First-principles data

Calculations on Ti₄TaC₄ (titanium tantalum carbide) in C2/m, monoclinic with r2SCAN yield a computed bandgap of 0.00 eV.
With HSE06, we obtain for orthorhombic ClNaO₄ a computed bandgap of 7.89 eV.
Calculations on Zn2SiTe4 in I-42m with G0W0 with spin-orbit coupling yield a computed bandgap of 2.07 eV.
With r2SCAN, we obtain for Ga2Si2O7 in C2/c a computed bandgap of 4.76 eV.
Calculations on Ba₂AgInO₄ (barium silver indium oxide) in P4/mmm, tetragonal with HSE06 yield a computed bandgap of 2.48 eV.
With HSE06, we obtain for PbHg₂O₄ (lead mercury oxide) in C2/m, monoclinic a computed bandgap of 0.93 eV.
Calculations on AgCu₂PSe₄ in I-42m, tetragonal with HSE06 yield a computed bandgap of 1.25 eV.
Calculations on Zr6Nb2O17 in C2 with HSE06 yield a computed bandgap of 4.46 eV.
With HSE06, we obtain for CaGe2O5 in Pbam a computed bandgap of 4.88 eV.
With HSE06, we obtain for TlInS₂ (thallium indium sulfide) in R-3m, rhombohedral a computed bandgap of 1.29 eV. Experimentally, TlInS2 (C2/c) has a band gap of 2.2 eV (indirect).
Calculations on Mo₂S₃Te in P3m1, trigonal (start: HSE06) with GW (G₀W₀@HSE06) yield a computed bandgap of 0.64 eV.
Calculations on intermetallic Cd₂Zn in Fm-3m, cubic with r2SCAN yield a computed bandgap of 0.00 eV.
Calculations on ZrFe₅Si₃ (zirconium iron silicide) in P4/mmm, tetragonal with r2SCAN yield a computed bandgap of 0.00 eV.
Calculations on NaAu₄F₅ (sodium gold fluoride) in I4/m, tetragonal with HSE06 yield a computed bandgap of 0.33 eV.
With HSE06, we obtain for kieserite (MgSO₄·H₂O) a computed bandgap of 7.77 eV.
With HSE06, we obtain for BiIIn₂Se₄ in Pnma, orthorhombic a computed bandgap of 2.14 eV.
Calculations on alpha-AsMn in P6₃/mmc, hexagonal with r2SCAN yield a computed bandgap of 0.00 eV. Experiment gives it a band gap of 0 eV (metallic, no gap).
With HSE06, we obtain for Ba2O(OH)2 in R-3m a computed bandgap of 4.66 eV.
With r2SCAN, we obtain for Ba₃Sc₂O₇ (barium scandium oxide) in I4/mmm, tetragonal a computed bandgap of 0.00 eV.
With r²SCAN+rVV10, we obtain for zinc-blende BP in F-43m a computed bandgap of 1.37 eV. Measurements on it find a band gap of 2.1 eV (indirect).
Calculations on intermetallic Mn₅Al in P4/mmm, tetragonal with r2SCAN yield a computed bandgap of 0.00 eV.
With HSE06, we obtain for AgAsLi₂S₄ in I-42m, tetragonal a computed bandgap of 2.55 eV.
With G0W0 with spin-orbit coupling, we obtain for AsIn₃Te₃ in Cm, monoclinic a computed bandgap of 0.41 eV.
With r2SCAN, we obtain for Ti₂N (titanium nitride) in P4/nmm, tetragonal a computed bandgap of 0.00 eV.
Calculations on KLi₂Sb (potassium lithium antimonide) in Fm-3m, cubic with HSE06 yield a computed bandgap of 2.03 eV.
Calculations on B₂K₂S₇ in C2/c, monoclinic with HSE06 yield a computed bandgap of 3.73 eV.
Calculations on Hg₄S₆Si in Cc, monoclinic with HSE06 yield a computed bandgap of 1.28 eV.
With r2SCAN, we obtain for K₂MgF₄ (potassium magnesium fluoride) in I4/mmm, tetragonal a computed bandgap of 7.50 eV.
With PBEsol, we obtain for beta-Mg₂₄Y₅ a computed bandgap of 0.00 eV.
Calculations on intermetallic Hf₃Zr₂Ni₂ in Cmmm, orthorhombic with r2SCAN yield a computed bandgap of 0.00 eV.
With r2SCAN, we obtain for intermetallic CaRhIn₂ in Pnma, orthorhombic a computed bandgap of 0.00 eV.
Calculations on F₂Sr₂Te in I4/mmm, tetragonal with GW (G₀W₀@HSE06) yield a computed bandgap of 4.22 eV.